Computed values

Crystal, Symmetry, Case, Functional, Remark, Result, measured
ZnMg5O6, C2/m, "neutral O vacancy (next to 4 Mg and 2 Zn), 24 atoms per supercell", HSE06@PBE, -, theoretical largest Eg near the Fermi energy 3.058 eV; theoretical HOMO-LUMO energy gap ΔEHL 3.058 eV, -
InAgAu, R3m, "(11-20) facet, 6.2 Å slab", DFT-r2SCAN, "doubtful: the k-mesh, or the interpolation on it, may be too coarse", N(E) within ~0.2 eV of EF 0.364 states/eV per atom, -
Co2Ru, -, "(100) film, approximately 9 Å in thickness, {10-12}-oriented in the parent hexagonal frame, rhodium in place of the outermost cobalt", DFT (LDA), -, total magnetic moment per atom 0.70 Bohr magnetons per atom, -
GaAlNAs, P3m1, "(11-20) surface, 3.6 Å film", DFT-PBEsol, -, surface energy γ 0.19 J/m^2, -
CaY2Se4, Fd-3m, -, DFT-PBE, -, conduction-band effective mass 0.51 mₑ, -
Sc2ZnGeO6, R3, -, DFT-r2SCAN, -, elastic constant C13 80.19 GPa; elastic constant C33 206.4 GPa; elastic constant C44 61.79 GPa; Poisson's ratio (Voigt–Reuss–Hill average) 0.301, -
Al2Cu3, C2/m, "(001) facet, 12.7 Å slab", DFT-PBE, -, N(E) within ~0.2 eV of EF 0.300 states/eV per atom, -
Al6In, -, "(100) film, thickness ≈ 14 Å, indexed as {221} in the underlying cubic cell, Zn substituted for the outermost Al", DFT-PBEsol, -, vacuum work function 4.20 eV, -
Sn3TiS7Se, Cm, "sheet, 2 monolayers", PET-OMat-S+D3(BJ) (machine-learned potential), -, energy of cleavage 0.37 J/m^2, -
SnGeO4, Pmn21, "(100) surface, 9.3 Å film", SCAN, -, VBM depth below vacuum 7.02 eV, -
Zn4SSe2Te, P3m1, "(11-20) surface, 8.2 Å film", DFT-PBEsol, -, E_vac − E_CBM 3.75 eV, -
4H-SiC, P6_3mc, "(10-10) facet, 5.3 Å film with H-terminated surfaces", PBE0@PBE, -, theoretical E_gap 4.90 eV, "bulk SiC (4H, P63mc): band gap = 3.26 eV (300 K)"
VSi3C4, P3m1, -, DFT-PBE, -, N(E) within ~0.2 eV of EF 0.257 states/eV per atom; electron spin polarization in an energy window around EF -20.72 %; maximum spin magnetic moment on a single atom 0.380 Bohr magnetons, -
GaAlN2, Pca2_1, "(100) facet, 13.7 Å slab", HSE06@PBE, -, theoretical minimum direct energy gap 3.470 eV, -
Fe2CoNiB4, Pm, "neutral Fe-on-Ni antisite, 32-atom cell, from the pure elements", DFT-r2SCAN, doubtful: it includes the strain energy of another functional's geometry, formation energy 0.20 eV, -
Pt2SSeTe2, P3m1, "(11-20) facet, 5.8 Å slab", DFT-PBEsol, doubtful, N(E) within ~0.2 eV of EF 0.313 states/eV per atom, -